Calculated properties

Calculations on tetragonal (P42/nmc) Hf0.5Zr0.5O2 with Sr on 3.12% of the cation sites and compensating vacancies on 1.56% of the O sites (clamped to the polar phase's (111) plane at +3% biaxial strain, in its own lowest orientation, one quasi-random Zr16Hf15SrO63 cell) with r2SCAN+rVV10 (remark: the tetragonal cell is distorted, and is tetragonal only on average) yield a mean Bader charge on Sr atoms of 1.59 e, a mean Bader charge on Hf atoms of 2.72 e, a mean Bader charge on Zr atoms of 2.69 e and a mean Bader charge on O atoms of -1.36 e. Calculations on Sr-doped tetragonal (P42/nmc) Hf0.75Zr0.25O2 with Sr on 6.25% of cation sites and compensating vacancies on 3.12% of O sites (fully relaxed Hf23Zr7Sr2O62 supercell, one special quasi-random structure) with r2SCAN+rVV10 (remark: the tetragonal cell is distorted, and is tetragonal only on average) yield a mean Bader charge on Sr atoms of 1.60 e, a mean Bader charge on Hf atoms of 2.73 e, a mean Bader charge on Zr atoms of 2.69 e and a mean Bader charge on O atoms of -1.37 e. With r2SCAN+rVV10, we obtain for antipolar orthorhombic (Pbca) Hf0.5Zr0.5O2 doped with 3.12 cat.% Sr, charge-compensated by oxygen vacancies on 1.56% of the O sites (fully relaxed Zr16Hf15SrO63 supercell, one special quasi-random structure) a mean Bader charge on Sr atoms of 1.60 e, a mean Bader charge on Hf atoms of 2.73 e, a mean Bader charge on Zr atoms of 2.69 e and a mean Bader charge on O atoms of -1.36 e. With r2SCAN+rVV10, we obtain for antipolar orthorhombic (Pbca) HfO2 doped with 3.12 cat.% Sr, charge-compensated by oxygen vacancies on 1.56% of the O sites (lattice-matched to the polar phase's (111) plane under -3% biaxial strain, own minimum-energy orientation, cation disorder from a single Hf31SrO63 SQS) a mean Bader charge on Sr atoms of 1.58 e, a mean Bader charge on Hf atoms of 2.72 e and a mean Bader charge on O atoms of -1.36 e. Calculations on Sr-doped tetragonal (P42/nmc) ZrO2 with Sr on 3.12% of cation sites and compensating vacancies on 1.56% of O sites (lattice-matched to the polar phase's (001) plane under 0% biaxial strain, own minimum-energy orientation, cation disorder from a single Zr31SrO63 SQS) with r2SCAN+rVV10 yield a mean Bader charge on Sr atoms of 1.59 e, a mean Bader charge on Zr atoms of 2.69 e and a mean Bader charge on O atoms of -1.35 e. With r2SCAN+rVV10, we obtain for Sr-doped ferroelectric ZrO2 (Pca21, 6.25% cation substitution, 3.12% of O sites vacant for charge compensation) with dopants filling adjacent (001) cation planes one after another (relaxed lattice, Zr30Sr2O62 simulation cell) a mean Bader charge on Sr atoms of 1.59 e, a mean Bader charge on Zr atoms of 2.68 e and a mean Bader charge on O atoms of -1.35 e.